## KAlAsH in P3m1
r2SCAN meta-GGA results
average volume per atom: 21.4 Å³ per atom